LDA gives tetragonal Cl4I2K2Te in I4/mmm an average electron effective mass of 0.33 m0.
PBEsol gives FeRh2In in P4/mmm (spins 120° spiral) a magnetic moment per atom of 0.00 μ_B/atom.
r2SCAN gives tetragonal Cd3Fe4Ge in P4/mmm (remark: doubtful: it relaxed to a cell whose proportions differ from the given one's by over 8%) a lowest zone-center optical phonon frequency (negative if imaginary) of 31.38 cm^-1.
r2SCAN predicts that PbSiP2 in I-42d has an a-axis lattice constant of 6.689 Å, a c of 8.096 Å, a density of 5.450 g/cm^3 and a nearest-neighbor distance averaged over all atoms of 2.426 Å.
r2SCAN+D3(BJ) predicts that triclinic C18H14O2Se2 in P-1 (in the C18H14O2S2 lattice) has a hole effective mass (harmonic mean over directions) of 1.411 m0.
r2SCAN+D3(BJ) predicts that monoclinic Hf2Pt3SSe9 in Cm has a calculated band gap of 0.60 eV.
PBEsol predicts that orthorhombic ordered Sr0.75Ca0.25O in Cmmm has a hole effective mass (harmonic mean over directions) of 0.816 m0, a Hill shear modulus of 62.95 GPa, an E_VRH of 155.5 GPa, a polycrystalline Poisson's ratio ν (Hill average) of 0.235 and a polycrystalline longitudinal elastic wave velocity v_l of 6.202 km s⁻¹.
PBEsol+DMFT gives Ta3Co7RuAl in P3m1 a max. long-lived d moment (PM state) of 0.327 Bohr magnetons, a maximum equal-time d-shell moment of 1.509 Bohr magnetons and a QP mass enhancement of 1.455.